Q: What does PBEsol give for BaPtPdAl2(110) surface (No. 67) (d_slab = 4.5 Å) (remark: doubtful)?
A: The DOS near EF (about ±0.2 eV) is 0.511 states/eV per atom.

Q: What does r2SCAN+SOC give for Au2AgZn(11-20) surface (No. 166) (d_slab = 13.1 Å)?
A: The DOS near EF (about ±0.2 eV) is 0.287 states/eV per atom.

Task: estimate the r2SCAN+rVV10 result for the (101) surface of Ti2Ni (I4/mmm) (14.2 Å film).
Answer: DOS near EF (about ±0.2 eV) 0.876 states/eV per atom

Q: What does HSE06 give for Hf4CN3(10-10) surface (No. 164) (d_slab = 10.9 Å)?
A: The DOS near EF (about ±0.2 eV) is 0.220 states/eV per atom.

Q: What does HSE06 give for Ta3V2C5(100) surface (No. 12) (d_slab = 4.4 Å)?
A: The DOS near EF (about ±0.2 eV) is 0.339 states/eV per atom.

Q: What does HSE06 give for SrPd2Al(10-10) surface (No. 166) (d_slab = 10.0 Å) (remark: doubtful)?
A: The DOS near EF (about ±0.2 eV) is 0.394 states/eV per atom.

Q: What does r2SCAN give for Sc3PdAg2(110) surface (No. 123) (d_slab = 9.4 Å)?
A: The DOS near EF (about ±0.2 eV) is 0.909 states/eV per atom.

Q: What does r2SCAN give for the (0001) surface of ScPt3Ga3 (R-3) (11.7 Å film)?
A: The DOS near EF (about ±0.2 eV) is 0.266 states/eV per atom.